Computed values

HSE06 gives Na migration by the vacancy mechanism in MgO in Fm-3m (path: the lowest for long-range travel, on Mg's site, paired with a vacancy of Mg, charge -3) (remark: the pair may not be bound; a rival form or path lies close; not checked against measurements) a lowest principal value of the saddle's elastic dipole less the ground state's orientation average (positive if it expands the crystal) of -2.0 eV, a middle principal value of the saddle's elastic dipole less the ground state's orientation average (positive if it expands the crystal) of -1.9 eV and a highest principal value of the saddle's elastic dipole less the ground state's orientation average (positive if it expands the crystal) of 15.6 eV.

r2SCAN gives Cl migration by the interstitial mechanism in β-Ga2O3 in C2/m (path: the lowest for long-range travel along one line, charge +1) (remark: a rival form or path lies close; not checked against measurements) a lowest principal value of the saddle's elastic dipole less the ground state's orientation average (positive if it expands the crystal) of -7.5 eV, a middle principal value of the saddle's elastic dipole less the ground state's orientation average (positive if it expands the crystal) of -5.8 eV and a highest principal value of the saddle's elastic dipole less the ground state's orientation average (positive if it expands the crystal) of 3.3 eV.

r2SCAN gives Zr diffusing interstitially in Si (path: the lowest for long-range travel, charge +1) (remark: a change of spin could lower the barrier; this method missed its lab check) a lowest principal value of the saddle's elastic dipole less the ground state's orientation average (positive if it expands the crystal) of -4.8 eV, a middle principal value of the saddle's elastic dipole less the ground state's orientation average (positive if it expands the crystal) of 7.6 eV and a highest principal value of the saddle's elastic dipole less the ground state's orientation average (positive if it expands the crystal) of 11.5 eV.

HSE06 predicts that vacancy-assisted diffusion of substitutional S on O sites in c-In2O3 (path: the lowest for long-range travel, charge +2) (remark: a rival form or path lies close; not checked against measurements) has a lowest principal value of the saddle's elastic dipole less the ground state's orientation average (positive if it expands the crystal) of 3.0 eV, a middle principal value of the saddle's elastic dipole less the ground state's orientation average (positive if it expands the crystal) of 8.5 eV and a highest principal value of the saddle's elastic dipole less the ground state's orientation average (positive if it expands the crystal) of 17.4 eV.

HSE06 predicts that As diffusing interstitially in baddeleyite-type HfO2 (path: the lowest for long-range travel along one line, charge +3) (remark: not checked against measurements) has a lowest principal value of the saddle's elastic dipole less the ground state's orientation average (positive if it expands the crystal) of 2.0 eV, a middle principal value of the saddle's elastic dipole less the ground state's orientation average (positive if it expands the crystal) of 6.1 eV and a highest principal value of the saddle's elastic dipole less the ground state's orientation average (positive if it expands the crystal) of 8.5 eV.

PBEsol gives vacancy-assisted diffusion of substitutional In on Ti sites in α-Ti (path: the lowest for long-range travel within one plane) (remark: a rival form or path lies close; this method missed its lab check) a lowest principal value of the saddle's elastic dipole less the ground state's orientation average (positive if it expands the crystal) of -6.1 eV, a middle principal value of the saddle's elastic dipole less the ground state's orientation average (positive if it expands the crystal) of -1.4 eV and a highest principal value of the saddle's elastic dipole less the ground state's orientation average (positive if it expands the crystal) of 3.0 eV.

HSE06 gives B diffusing interstitially in GaAs (gallium arsenide) (path: the lowest for long-range travel, charge -1) (remark: a rival form or path lies close; the same calculation in r2SCAN missed its lab check) a lowest principal value of the saddle's elastic dipole less the ground state's orientation average (positive if it expands the crystal) of -1.2 eV, a middle principal value of the saddle's elastic dipole less the ground state's orientation average (positive if it expands the crystal) of 0.3 eV and a highest principal value of the saddle's elastic dipole less the ground state's orientation average (positive if it expands the crystal) of 3.8 eV.

PBEsol gives Na diffusing interstitially in GaN (gallium nitride) (path: the lowest for long-range travel along one line, charge +1) (remark: not checked against measurements) a lowest principal value of the saddle's elastic dipole less the ground state's orientation average (positive if it expands the crystal) of -1.9 eV, a middle principal value of the saddle's elastic dipole less the ground state's orientation average (positive if it expands the crystal) of 9.5 eV and a highest principal value of the saddle's elastic dipole less the ground state's orientation average (positive if it expands the crystal) of 9.5 eV.

HSE06 predicts that Be migration by the interstitial mechanism in CuAu-I ordered InGaAs2 in P-4m2 (an ordered alloy, path: the lowest for long-range travel within one plane, charge +2) (remark: a rival form or path lies close; not checked against measurements) has a lowest principal value of the saddle's elastic dipole less the ground state's orientation average (positive if it expands the crystal) of -1.0 eV, a middle principal value of the saddle's elastic dipole less the ground state's orientation average (positive if it expands the crystal) of -0.8 eV and a highest principal value of the saddle's elastic dipole less the ground state's orientation average (positive if it expands the crystal) of 3.1 eV.

r2SCAN predicts that Pt diffusing interstitially in α-quartz SiO2 in P3_221 (path: the lowest for long-range travel along one line, charge 0) (remark: a rival form or path lies close; not checked against measurements) has a lowest principal value of the saddle's elastic dipole less the ground state's orientation average (positive if it expands the crystal) of -3.2 eV, a middle principal value of the saddle's elastic dipole less the ground state's orientation average (positive if it expands the crystal) of 0.6 eV and a highest principal value of the saddle's elastic dipole less the ground state's orientation average (positive if it expands the crystal) of 2.7 eV.

r2SCAN gives vacancy-assisted diffusion of substitutional Pd on Mo sites in Mo (path: the lowest for long-range travel) (remark: the same calculation in PBEsol missed its lab check) a lowest principal value of the saddle's elastic dipole less the ground state's orientation average (positive if it expands the crystal) of -4.0 eV, a middle principal value of the saddle's elastic dipole less the ground state's orientation average (positive if it expands the crystal) of 1.8 eV and a highest principal value of the saddle's elastic dipole less the ground state's orientation average (positive if it expands the crystal) of 4.1 eV.

r2SCAN predicts that Br diffusing interstitially in zinc blende SiGe (an ordered alloy, path: the lowest for long-range travel, charge -1) (remark: a rival form or path lies close; not checked against measurements) has a lowest principal value of the saddle's elastic dipole less the ground state's orientation average (positive if it expands the crystal) of -7.2 eV, a middle principal value of the saddle's elastic dipole less the ground state's orientation average (positive if it expands the crystal) of 1.1 eV and a highest principal value of the saddle's elastic dipole less the ground state's orientation average (positive if it expands the crystal) of 9.3 eV.

PBEsol predicts that vacancy-assisted diffusion of substitutional Ti on Ru sites in Ru (path: the lowest for long-range travel) (remark: a rival form or path lies close; this method missed its lab check) has a lowest principal value of the saddle's elastic dipole less the ground state's orientation average (positive if it expands the crystal) of -1.2 eV, a middle principal value of the saddle's elastic dipole less the ground state's orientation average (positive if it expands the crystal) of 0.5 eV and a highest principal value of the saddle's elastic dipole less the ground state's orientation average (positive if it expands the crystal) of 11.9 eV.

r2SCAN gives B migration by the interstitial mechanism in C in Fd-3m (path: the lowest for long-range travel, charge +1) (remark: a rival form or path lies close; this method missed its lab check) a lowest principal value of the saddle's elastic dipole less the ground state's orientation average (positive if it expands the crystal) of -17.9 eV, a middle principal value of the saddle's elastic dipole less the ground state's orientation average (positive if it expands the crystal) of -16.8 eV and a highest principal value of the saddle's elastic dipole less the ground state's orientation average (positive if it expands the crystal) of 23.4 eV.

HSE06 predicts that Na migration by the interstitial mechanism in anatase TiO2 in I41/amd (path: the lowest for long-range travel, charge +1) (remark: not checked against measurements) has a lowest principal value of the saddle's elastic dipole less the ground state's orientation average (positive if it expands the crystal) of -7.1 eV, a middle principal value of the saddle's elastic dipole less the ground state's orientation average (positive if it expands the crystal) of 5.3 eV and a highest principal value of the saddle's elastic dipole less the ground state's orientation average (positive if it expands the crystal) of 10.1 eV.

RPBE gives vacancy-assisted diffusion of substitutional Zr on Co sites in fluorite-type CoSi2 (path: the lowest for long-range travel) (remark: a rival form or path lies close; not checked against measurements) a lowest principal value of the saddle's elastic dipole less the ground state's orientation average (positive if it expands the crystal) of -3.7 eV, a middle principal value of the saddle's elastic dipole less the ground state's orientation average (positive if it expands the crystal) of 4.1 eV and a highest principal value of the saddle's elastic dipole less the ground state's orientation average (positive if it expands the crystal) of 6.9 eV.

HSE06 gives Hf migration by the interstitial mechanism in diamond-cubic Ge in Fd-3m (path: the lowest for long-range travel, charge +2) (remark: the same calculation in r2SCAN missed its lab check) a lowest principal value of the saddle's elastic dipole less the ground state's orientation average (positive if it expands the crystal) of 4.8 eV, a middle principal value of the saddle's elastic dipole less the ground state's orientation average (positive if it expands the crystal) of 6.6 eV and a highest principal value of the saddle's elastic dipole less the ground state's orientation average (positive if it expands the crystal) of 6.6 eV.

HSE06 predicts that B diffusing interstitially in hafnon (HfSiO4) (path: the lowest for long-range travel along one line, charge -1) (remark: a rival form or path lies close; not checked against measurements) has a lowest principal value of the saddle's elastic dipole less the ground state's orientation average (positive if it expands the crystal) of -23.3 eV, a middle principal value of the saddle's elastic dipole less the ground state's orientation average (positive if it expands the crystal) of -10.1 eV and a highest principal value of the saddle's elastic dipole less the ground state's orientation average (positive if it expands the crystal) of 0.3 eV.

HSE06 gives vacancy-assisted diffusion of substitutional N on O sites in α-quartz GeO2 (path: the lowest for long-range travel, charge -1) (remark: a rival form or path lies close; depends on the cell's size; not checked against measurements) a lowest principal value of the saddle's elastic dipole less the ground state's orientation average (positive if it expands the crystal) of -5.2 eV, a middle principal value of the saddle's elastic dipole less the ground state's orientation average (positive if it expands the crystal) of 4.8 eV and a highest principal value of the saddle's elastic dipole less the ground state's orientation average (positive if it expands the crystal) of 11.1 eV.

r2SCAN predicts that H diffusing interstitially in monoclinic HfZrO4 (hafnium zirconium oxide) in Pc (an ordered alloy, path: the lowest for long-range travel along one line, charge -1) (remark: a rival form or path lies close; not checked against measurements) has a lowest principal value of the saddle's elastic dipole less the ground state's orientation average (positive if it expands the crystal) of -14.0 eV, a middle principal value of the saddle's elastic dipole less the ground state's orientation average (positive if it expands the crystal) of -2.3 eV and a highest principal value of the saddle's elastic dipole less the ground state's orientation average (positive if it expands the crystal) of 7.5 eV.

RPBE gives vacancy-assisted diffusion of substitutional Al on Ni sites in orthorhombic NiSi in Pnma (path: the lowest for long-range travel along one line) (remark: a rival form or path lies close; not checked against measurements) a lowest principal value of the saddle's elastic dipole less the ground state's orientation average (positive if it expands the crystal) of 0.0 eV, a middle principal value of the saddle's elastic dipole less the ground state's orientation average (positive if it expands the crystal) of 7.1 eV and a highest principal value of the saddle's elastic dipole less the ground state's orientation average (positive if it expands the crystal) of 14.4 eV.

r2SCAN gives vacancy-assisted diffusion of substitutional B on C sites in 4H-SiC (path: the lowest for long-range travel within one plane, charge +1) (remark: a rival form or path lies close; not checked against measurements) a lowest principal value of the saddle's elastic dipole less the ground state's orientation average (positive if it expands the crystal) of -11.9 eV, a middle principal value of the saddle's elastic dipole less the ground state's orientation average (positive if it expands the crystal) of -1.1 eV and a highest principal value of the saddle's elastic dipole less the ground state's orientation average (positive if it expands the crystal) of 23.9 eV.

HSE06 predicts that Mg diffusing interstitially in cubic BN in F-43m (path: the lowest for long-range travel, charge +2) (remark: not checked against measurements) has a lowest principal value of the saddle's elastic dipole less the ground state's orientation average (positive if it expands the crystal) of -19.3 eV, a middle principal value of the saddle's elastic dipole less the ground state's orientation average (positive if it expands the crystal) of 23.6 eV and a highest principal value of the saddle's elastic dipole less the ground state's orientation average (positive if it expands the crystal) of 23.6 eV.

PBEsol predicts that Rh diffusion via vacancies in Rh (path: a nearest-neighbour hop) (remark: this method missed its lab check) has a lowest principal value of the saddle's elastic dipole less the ground state's orientation average (positive if it expands the crystal) of -0.4 eV, a middle principal value of the saddle's elastic dipole less the ground state's orientation average (positive if it expands the crystal) of 2.0 eV and a highest principal value of the saddle's elastic dipole less the ground state's orientation average (positive if it expands the crystal) of 14.1 eV.

r2SCAN gives vacancy-assisted diffusion of substitutional Sn on Ta sites in bcc Ta (path: the lowest for long-range travel) (remark: a rival form or path lies close; the same calculation in PBEsol missed its lab check) a lowest principal value of the saddle's elastic dipole less the ground state's orientation average (positive if it expands the crystal) of -3.7 eV, a middle principal value of the saddle's elastic dipole less the ground state's orientation average (positive if it expands the crystal) of 2.4 eV and a highest principal value of the saddle's elastic dipole less the ground state's orientation average (positive if it expands the crystal) of 2.5 eV.

PBEsol predicts that vacancy-assisted diffusion of substitutional Ga on Ti sites in C54-TiSi2 (path: the lowest for long-range travel along one line) (remark: not checked against measurements) has a lowest principal value of the saddle's elastic dipole less the ground state's orientation average (positive if it expands the crystal) of 3.2 eV, a middle principal value of the saddle's elastic dipole less the ground state's orientation average (positive if it expands the crystal) of 12.1 eV and a highest principal value of the saddle's elastic dipole less the ground state's orientation average (positive if it expands the crystal) of 15.2 eV.

PBEsol gives Ag diffusing interstitially in monoclinic ZrO2 in P2_1/c (path: the lowest for long-range travel, charge +1) (remark: a rival form or path lies close; not checked against measurements) a lowest principal value of the saddle's elastic dipole less the ground state's orientation average (positive if it expands the crystal) of 0.8 eV, a middle principal value of the saddle's elastic dipole less the ground state's orientation average (positive if it expands the crystal) of 9.3 eV and a highest principal value of the saddle's elastic dipole less the ground state's orientation average (positive if it expands the crystal) of 14.0 eV.

PBEsol gives vacancy-assisted diffusion of substitutional B on Y sites in cubic Y2O3 (path: the lowest for long-range travel, charge -3) (remark: a rival form or path lies close; not checked against measurements) a lowest principal value of the saddle's elastic dipole less the ground state's orientation average (positive if it expands the crystal) of -10.8 eV, a middle principal value of the saddle's elastic dipole less the ground state's orientation average (positive if it expands the crystal) of 2.9 eV and a highest principal value of the saddle's elastic dipole less the ground state's orientation average (positive if it expands the crystal) of 20.3 eV.

PBEsol predicts that O diffusing interstitially in Pt (path: the lowest for long-range travel) (remark: this method missed its lab check) has a lowest principal value of the saddle's elastic dipole less the ground state's orientation average (positive if it expands the crystal) of -2.8 eV, a middle principal value of the saddle's elastic dipole less the ground state's orientation average (positive if it expands the crystal) of 2.9 eV and a highest principal value of the saddle's elastic dipole less the ground state's orientation average (positive if it expands the crystal) of 3.7 eV.

HSE06 gives Ru migration by the interstitial mechanism in Si2N2O in Cmc21 (path: the lowest for long-range travel along one line, charge +1) (remark: a rival form or path lies close; the supercell may bias an open shell's anisotropy; not checked against measurements) a lowest principal value of the saddle's elastic dipole less the ground state's orientation average (positive if it expands the crystal) of 1.8 eV, a middle principal value of the saddle's elastic dipole less the ground state's orientation average (positive if it expands the crystal) of 3.5 eV and a highest principal value of the saddle's elastic dipole less the ground state's orientation average (positive if it expands the crystal) of 9.4 eV.

HSE06 gives Ni diffusing interstitially in α-Al2O3 (path: the lowest for long-range travel, charge 0) (remark: not checked against measurements) a lowest principal value of the saddle's elastic dipole less the ground state's orientation average (positive if it expands the crystal) of -1.6 eV, a middle principal value of the saddle's elastic dipole less the ground state's orientation average (positive if it expands the crystal) of 8.0 eV and a highest principal value of the saddle's elastic dipole less the ground state's orientation average (positive if it expands the crystal) of 18.6 eV.

RPBE gives Ga migration by the vacancy mechanism in fcc Ir in Fm-3m (path: the lowest for long-range travel, on Ir's site, paired with a vacancy of Ir) (remark: the same calculation in PBEsol missed its lab check) a lowest principal value of the saddle's elastic dipole less the ground state's orientation average (positive if it expands the crystal) of -1.6 eV, a middle principal value of the saddle's elastic dipole less the ground state's orientation average (positive if it expands the crystal) of 3.1 eV and a highest principal value of the saddle's elastic dipole less the ground state's orientation average (positive if it expands the crystal) of 14.3 eV.